compound, symmetry, case, theory, remark, result
Al, Fm-3m, "Cu-Cu pair (Cu on Al's site), 108-site supercell", PBEsol on rescaled r2SCAN geometries, "the same calculation in r2SCAN missed its lab check on indium's pairs in Cu and Ag; takes r2SCAN's k-mesh correction, which is too large for this functional; may not be converged with the k-mesh", "binding energy (of the most stable configuration found, positive if they attract) 0.068 eV"
the reaction CH2NC(CH3)NC* → CHNC(CH3)NC* + H* on Rh(111), -, -, harmonic transition-state theory on optB88-vdW//rev-vdW-DF2, the same calculation in rev-vdW-DF2 missed its lab check on barriers, "log10 of the forward rate constant in s⁻¹ (200 °C) 9.3; log10 of the forward rate constant in s⁻¹ (300 °C) 9.9; log10 of the forward rate constant in s⁻¹ (400 °C) 10.4; log10 of the backward rate constant in s⁻¹ (300 °C, per site at unit coverages) 7.1"
the reaction CH3CH(C)CH3* → CH3C(C)CH3* + H* on Al/Co-terminated CoAl(110), -, -, harmonic transition-state theory on rev-vdW-DF2, this method missed its lab check on barriers, "log10 of the forward rate constant in s⁻¹ (200 °C) 7.9; log10 of the forward rate constant in s⁻¹ (300 °C) 8.8; log10 of the forward rate constant in s⁻¹ (400 °C) 9.4; log10 of the backward rate constant in s⁻¹ (300 °C, per site at unit coverages) 5.2"
surface decomposition of SiF2I2* to SiF2I* + I* on the Si termination of NbSi2(10-12), -, -, optB88-vdW//rev-vdW-DF2, not checked against measurements, reaction energy (each species adsorbed separately) -1.51 eV
"MoSi2 (C11b), (112)[1-10] symmetric tilt GB, Zn on Mo site", -, one solute atom per 0.82 nm², DFT-PBEsol, not checked against measurements, segregation energy from a substitutional site in bulk MoSi2 (negative if bound) (most stable site) -0.98 eV
gas-phase reaction Al(dmap)I2 → Al(CH3N(CH2)CH2CH(CH3)O)I + HI, -, dmap: 1-dimethylamino-2-propoxide, transition-state theory on CCSD(T)//PBE0-D3(BJ) with Lindemann falloff, "the same calculation in ωB97M-V missed its lab check on main-group rates; the saddle lies below the separated products; a bond opens before this saddle, over an unknown barrier", "log10 of an upper bound on the rate constant in s⁻¹ (300 °C, in 100 Pa of N2) -12.4"
"polar orthorhombic (Pca21) ZrO2 with La on 6.25% of the cation sites, Ti on 3.12% of the cation sites and compensating vacancies on 1.56% of the O sites", -, "stress-free, one quasi-random Zr29La2TiO63 cell, lowest unconstrained path found for polarization reversal in 32 formula units", HSE06 on r2SCAN+rVV10 geometries, not checked against measurements, switching barrier 10.2 meV per formula unit
amorphous form of InGaZnO4, -, "O atom (neighbours Ga at 1.85 Å (which has 4 O), Ga at 1.89 Å (4 O), Zn at 1.93 Å (4 O); 3.27 Å from the defect) at an O vacancy (charge +2; the missing O was bonded to 2 In and 1 Zn; nearest metals In at 2.2 Å, Ga at 2.4 Å, Zn at 2.7 Å, Ga at 3.0 Å and In at 3.0 Å)", DFT (r2SCAN), "not checked against measurements; a learned potential made the glass; without the cell's charged background, about 0.2 eV higher per unit of positive charge; with the core hole its sign may differ", initial-state O 1s binding-energy shift (relative to its element's mean in the defect-free film) -0.03 eV; initial-state O 1s binding-energy shift (relative to the same atom without the defect) -0.61 eV
aqueous-phase [Fe(C3H7NO2)(OH)(H2O)4]2+, -, "octahedral, sextet, ligand bound by 1 carboxyl O, protonated at amine N; ligand, in any protonation state: L-alaninate", B3LYP-D4/C-PCM with no outer waters, -, highest harmonic wavenumber 3815 cm-1
tetragonal (P42/nmc) ZrO2 with Lu on 3.12% of the cation sites and Nb on 3.12% of the cation sites, -, "stress-free, one quasi-random Zr30LuNbO64 cell", hybrid DFT (HSE06), not checked against measurements, mean optical permittivity 4.74
unsupported 5-cation-layer HfO2 (101) slab cleaved from the tetragonal P42/nmc phase, -, "indexed on a 3.6 × 3.6 × 5.2 Å cell, at +3% biaxial strain, bare, held to its symmetry", r2SCAN+rVV10, the same calculation in HSE06 missed its lab check; keeps its phase only while its symmetry is held; the k-mesh can miss a band edge, "ionisation energy (from the bulk band edge, mean of both faces) 7.45 eV"
an isolated pair of neutral O and In atoms, -, "lowest electronic state found, the interaction energy over the bare nuclei's repulsion", scalar-relativistic r2SCAN, not checked against measurements, screening function (0.2 Å apart) 0.261; screening function (0.25 Å apart) 0.202; screening function (0.3 Å apart) 0.159; screening function (0.35 Å apart) 0.128; screening function (0.4 Å apart) 0.105; screening function (0.45 Å apart) 0.0866
"Si0.5Ge0.5(100)-(2×1), with one Cl on each dimer atom", -, "etch step (*Ge)(*Si)(*SiCl)GeCl + Cl2(g) → (*Si)(*SiCl)GeCl2 + *GeCl (Cl2 breaking the Ge-Ge back bond), at the Ge that starts bonded to Cl at 2.16, Si at 2.40, Si at 2.47 and Ge at 2.44 Å, whose 2.44 Å bond breaks, 1.22 nm² cell", RPBE//r2SCAN+rVV10, not checked against measurements; one random arrangement of the alloy, adsorption energy before reaction (negative if bound) 0.11 eV; reaction energy (from the separated reactants to the product) 0.06 eV
"dissociative (e,2e) reaction of gas-phase MoCl3Br leading to neutral MoCl3 and the Br⁺ ion", -, -, B2GP-PLYP-D3(BJ)//ωB97X-D3(BJ), not checked against measurements, thermochemical threshold energy at 0 K 14.63 eV
β-Si3N4(0001) with mixed NH2 (6.0 per nm²) and NH (6.0 per nm²) termination, -, "reaction N-SiH(NMe2)2* + H → N-SiH(NMe2)(NMeCH2)* + H2 (hydrogen abstraction by a radical; following N-H* + SiH(NMe2)3 → N-SiH(NMe2)2* + HNMe2; the grafted Si is bonded to one NH of the surface), 1.50 nm² cell", HSE06-D3(BJ)//r2SCAN+rVV10, not checked against measurements, "adsorption energy before reaction (negative if bound) 0.05 eV; reaction energy (from the separated reactants to the separated products) -0.43 eV; reaction energy (from the separated reactants to the adsorbed products, before desorption) -0.49 eV; desorption energy of the gaseous product 0.05 eV"
OCH3-terminated α-cristobalite SiO2(101) (4.9 OCH3/nm²), -, "reaction OMe* + aniline → NHPh* + MeOH, 1.63 nm² cell, gas at 10 Pa", transition-state theory on optB88-vdW//r2SCAN+rVV10, r2SCAN+rVV10 missed its lab check on sticking probabilities, "log10 of the net rate per site in s⁻¹, ignoring competing reactions (150 °C) -16.8; log10 of the net rate per site in s⁻¹, ignoring competing reactions (250 °C) -14.0; log10 of the net rate per site in s⁻¹, ignoring competing reactions (350 °C) -12.1; log10 of the net rate per site in s⁻¹, ignoring competing reactions (450 °C) -10.7"
wurtzite ZnO, -, C interstitial, r2SCAN with HSE06 band edges, a lower state may be missing; a further charge may be stable, highest stable charge 4 e; lowest stable charge 0.00 e
"vacancy-compensated Eu-doped Pca2₁ HfO2, Eu on 12.5% of cation sites and vacancies on 3.12% of O sites", -, "stress-free, one quasi-random Hf28Eu4O62 cell", DFT (r2SCAN), not checked against measurements, lattice constant a 5.279 Å; lattice constant b 5.080 Å; lattice constant c 5.137 Å
wurtzite Ga0.75Sc0.25N with In on 8.33% of the cation sites, -, "stress-free, one quasi-random Ga32Sc12In4N48 cell, single domain", DFT-PBEsol, not checked against measurements, elastic constant C11 274 GPa; elastic constant C12 132 GPa; elastic constant C13 114 GPa; elastic constant C33 246 GPa; elastic constant C44 72 GPa
the gas-phase dissociation InF3(PMe3) → InF3 + PMe3, -, -, PBE0-D3(BJ)//ωB97X-D3(BJ), not checked against measurements, bond dissociation energy at 0 K 1.71 eV
NaCl, Fm-3m, "cleavage on the (210) plane, cut between atomic planes 1.25 Å apart, with Na and Cl outermost on both sides", DFT (r2SCAN), on a k-mesh that may miss the band edges, theoretical band gap (at a rigid opening of 1.05 Å) 5.53 eV; theoretical band gap (at a rigid opening of 1.4 Å) 5.39 eV; theoretical band gap (at a rigid opening of 1.9 Å) 5.24 eV; theoretical band gap (at a rigid opening of 2.6 Å) 5.16 eV; theoretical band gap (at a rigid opening of 3.6 Å) 5.19 eV
clean (0001) facet of Ru, -, "bis(ethylcyclopentadienyl)ruthenium adsorbed on a full inhibitor layer of pyridine (bound by pyridine → pyridine*; 2.5 per nm²), less one molecule per cell,, 1.57 nm² cell", transition-state theory on optB88-vdW//r2SCAN+rVV10, not checked against measurements; with estimated vibrations, Arrhenius activation energy of molecular desorption (250 °C) 1.24 eV; log10 of the rate constant of molecular desorption in s⁻¹ (150 °C) 3.5; log10 of the rate constant of molecular desorption in s⁻¹ (250 °C) 6.3; log10 of the rate constant of molecular desorption in s⁻¹ (350 °C) 8.2
H/Si(001)-(2×1), -, "band of the Ge-B stretch of BH2 bonded to two Ge (mixed with the skeletal bend at GeH bonded to B, Ge and two Si; the higher in wavenumber of 2 such; one mode per cell) at the reacting site after the step BH3(g) + H* → BH2* + H2(g) (at a surface Ge atom next to Ge), 2.4 nm² cell", rev-vdW-DF2, the product may have lower forms, harmonic wavenumber 578 cm-1
gaseous NbI4⁺, -, "singlet, cation of: niobium tetraiodide", ωB97X-D3(BJ), -, Hirshfeld charge on the Nb atom 0.50 e; Hirshfeld charge on each I atom 0.12 e